| Crystal | System | Theory | Remark | net Pt growth per cycle at 300 °C [atoms/nm²] | net Pt growth per cycle at 400 °C [atoms/nm²] |
|---|---|---|---|---|---|
| thermal Pt ALD on Pt(111) (Pt(acac)2 + O2) | doses: 10 Pa for 2 s then 100 Pa for 10 s, with 5 s purges, acac: acetylacetonate | a mean-field microkinetic model on RPBE//rev-vdW-DF2 (worse than guessing on published processes) | this model missed its lab check; the model has no sink for the precursor's carbon, so any that stays limits growth; etching; that may be false, as this functional puts deposition too far uphill; etching may be this functional's error | -0.22 | -3.1 |